Simulation summary

Task: estimate the DFT (r2SCAN) result for Ag₇Nb(SO₄)₆ in R-3, No. 148.
Answer: electron effective mass 41.00 m_e

Task: estimate the DFT (r2SCAN) result for KBeAcF₆ in P2₁/m, No. 11.
Answer: electron effective mass 0.55 m_e

Q: What does DFT (r2SCAN) give for KZn₂AcF₈ in I-4, No. 82?
A: The electron effective mass is 0.56 m_e.

Q: What does DFT (r2SCAN) give for Ba2SnF8 in C2/m?
A: The electron effective mass is 0.79 m_e.